Calculated properties

r²SCAN+D4 gives the (010) facet of orthorhombic SiSe (silicon monoselenide) (space group Cmc2₁) a surface energy of 0.12 J/m².

PBEsol gives the (111) facet of cubic Ca₃Ir₄Ge₄ (space group I-43m) a surface energy of 1.46 J/m².

r²SCAN+rVV10 predicts that the (150) facet of orthorhombic Ba₂CdSb₂ (space group Cmc2₁) has a surface energy of 0.65 J/m².

r2SCAN predicts that the (010) facet of monoclinic FeNiAs₄ (space group P2₁/c) has a surface energy of 1.16 J/m².

r2SCAN gives the (411) facet of tetragonal CdAs₂ (cadmium diarsenide) (space group I4₁22) a surface energy of 0.55 J/m².

r²SCAN+rVV10 gives the (001) facet of tetragonal BiIn₃Te₄ (space group I4/mmm) a surface energy of 0.36 J/m².

r2SCAN predicts that the (11-26) facet of rhombohedral Lu₂MgNi₉ (space group R3m) has a surface energy of 2.04 J/m².

r2SCAN gives the (010) surface of Cu2CdSnTe2S2 (space group Fmm2) a surface energy of 0.32 J/m².

r2SCAN predicts that the (332) facet of CuAl2-type dichromium boride (no spin) has a surface energy of 3.84 J/m².

r2SCAN predicts that the (011) surface of TmFeAl (space group Amm2) has a surface energy of 1.45 J/m².

r2SCAN gives the (301) facet of CuAl2-type Ta₂Ni (space group I4/mcm) (no spin) a surface energy of 3.06 J/m².

r2SCAN gives the (105) facet of tetragonal Ag₃BeTe₄ (space group I-42m) a surface energy of 0.21 J/m².

r2SCAN gives the (0001) surface of Sr2Ca(PO4)2 (space group R-3m) a surface energy of 0.63 J/m².

r2SCAN gives the (110) facet of orthorhombic BaNi₂P₄ (space group Immm) (no spin) a surface energy of 0.88 J/m².

r2SCAN gives the (11-20) surface of BaNb4O11 (space group P6322) (remark: perhaps lowered by a distortion) a surface energy of 0.87 J/m².

r2SCAN gives the (100) surface of VO(SeO3) (space group P21/c) a surface energy of 0.18 J/m².

r2SCAN predicts that the (150) facet of orthorhombic Zr₂Zn₂In (space group Cmmm) has a surface energy of 1.67 J/m².

r²SCAN+rVV10 gives the (11-1) facet of triclinic Hg₈Zn₃RuTe₁₂ (space group P1) a surface energy of 0.37 J/m².

r²SCAN+rVV10 gives the (103) facet of orthorhombic Sc₃GeSe₂ (space group Immm) a surface energy of 0.85 J/m².

r²SCAN+rVV10 predicts that the (10-13) facet of trigonal Bi₄GeSe₇ (space group P-3m1) has a surface energy of 0.45 J/m².

r2SCAN gives the (112) surface of Zr3SiO8 (space group I-42m) a surface energy of 1.54 J/m².

r2SCAN gives the (011) facet of orthorhombic La₂Pd₅Cu₅ (space group Pmmm) a surface energy of 1.51 J/m².

r²SCAN+rVV10 predicts that the (10-1) surface of Nb2Se2S (space group P21/m) has a surface energy of 0.32 J/m².

r2SCAN gives the (111) facet of triclinic Ca₁₆VSi₇O₃₂ (space group P1) a surface energy of 0.94 J/m².

r²SCAN+rVV10 predicts that the (112) surface of Ag2SnTe3 (space group Imm2) has a surface energy of 0.38 J/m².

r2SCAN predicts that the (001) facet of orthorhombic Y₂Co₂Cu (space group Immm) has a surface energy of 1.15 J/m².

r2SCAN predicts that the (100) facet of triclinic Bi₁₆SiO₁₉(SO₃)₇ (space group P1) has a surface energy of 0.53 J/m².

r2SCAN predicts that the (111) facet of monoclinic Sr₂CaTeO₆ (space group P2₁/c) has a surface energy of 1.32 J/m².

r²SCAN+rVV10 gives the (111) facet of monoclinic In₂TeSe₂ (space group Cc) a surface energy of 0.50 J/m².

r2SCAN gives the (100) facet of tetragonal Y₂Ru (space group I4/mcm) a surface energy of 0.90 J/m².

r2SCAN gives the (111) surface of Sc2PdAg (space group P4/mmm) a surface energy of 1.36 J/m².

r2SCAN gives the (120) facet of orthorhombic HfO₂ (hafnium oxide) (space group Pbcn) a surface energy of 1.57 J/m².